Computed values

## zinc-blende GaP (F-43m), As on Ga's site, charge -1, spin 1/2, about C3v symmetry, nucleus: P with 3 Ga at 2.32 Å, 3.17 Å from the atom with the most spin
HSE06 results
net spin within the atom's Voronoi cell: 0.034 electrons
l = 0 projected spin population in the atom's PAW sphere: 0.005 electrons
net p-electron spin within the atom's projector augmented-wave sphere: 0.010 electrons
d-orbital spin population in the atom's PAW sphere: 0.002 electrons

## amorphous GaZnO_x (Ga/Zn = 1/5), Zn atom (bonded to 4 O at 1.91 to 2.04 Å), sample 5, generated by quenching, no defect introduced
r²SCAN results
remark: such values missed their lab check; a learned potential made the glass; the sign means little, as η is near 1
C_Q (e²qQ/h) of ⁶⁷Zn: 19.8 MHz
electric field gradient asymmetry parameter: 0.90

## clean Si0.5Ge0.5(100)-p(2×2) with buckled dimers, O atom (in C5MoO5; bonded to C; one of 5 alike) of reacted Mo(CO)6 (split into C5MoO5 (on Ge and Si) and CO (on Si)), at a coverage of 0.82/nm²
r²SCAN on r²SCAN+rVV10 geometries results
remark: one random arrangement of the alloy; other products may be lower; less sure, as electrons probably drifted into a level that the hole pulls down
Bader charge of O with the core hole (hole charge included): -0.71 e
number of electrons gained by the adsorbate on core-hole formation from Bader analysis, which overestimates the charge transfer: 0.39

## P/1H-WS2 (one P atom, free-standing monolayer, one top-side V_S), at the maximum of the minimum-energy path through the sheet
r²SCAN+rVV10 results
remark: bonds of the sheet break open; new bonds form within the sheet; a lower path may be missing
signed height above the sheet's mid-plane: -0.20 angstrom
partial charge on P (Bader): 0.26 e
magnetic moment on P within the projector augmented-wave sphere: 0.00 μB
minimum P(guest)–S(sheet) distance: 2.08 angstrom
minimum P(guest)–W(sheet) distance: 2.18 angstrom
maximum displacement magnitude u_max among sheet atoms: 1.13 angstrom

## Ta2C (P-3m1), Ca on Ta's site, rich limits set by the pure elements or spontaneous vacancies, ignoring other compounds
r²SCAN results
remark: not checked against measurements
Ca impurity formation energy in the Ta-rich limit, referenced to bulk Ca: 3.47 eV
Ca impurity formation energy in the C-rich limit, referenced to bulk Ca: 2.38 eV

## gaseous Si2H5, name: disilanyl radical
binary-encounter-Bethe (BEB) theory on Hartree-Fock orbitals with an ωB97M-V threshold results
remark: this method missed its lab check
total electron-impact ionization cross section at the peak: 8.91 Å²

## a-In–Ga–Zn–O with cation ratio In:Ga:Zn = 1:1:4, Zn atom (bonded to 4 O; to 3 O without the defect; 3.87 Å from the defect) at an O vacancy with one H 3.8 Å away (charge -1; as H on metal; the missing O was bonded to 1 In, 1 Ga and 2 Zn; the metals nearest to the vacant site are Zn at 1.6 Å, In at 1.6 Å, Zn at 2.1 Å, Zn at 2.4 Å and Ga at 2.9 Å)
r²SCAN results
remark: not checked against measurements; a learned potential made the glass; it may ionize in a larger cell; metals trap two of the electrons, and in HSE06 such forms are almost never as stable as charge +1; without the cell's charged background, about 0.2 eV higher per unit of positive charge; with the core hole its sign may differ
Zn 1s BE shift (initial state only) vs. mean Zn BE of the defect-free film: 0.31 eV
initial-state Zn 1s core-level binding energy shift relative to the same atom in the defect-free structure: -0.39 eV

## bixbyite Y2O3, Al on the Y site complexed with N on the O site, charge -1, on the Y site with 6 O at 2.25 to 2.33 Å, atom: Al with 3 O at 1.87 to 1.94 Å and 1 N at 1.91 Å, part of the defect
HSE06 ΔSCF on r²SCAN geometries results
remark: such values missed their lab check, which had only other elements
Al 2p binding energy minus that of aluminum substituting for yttrium in charge state 0: -0.90 eV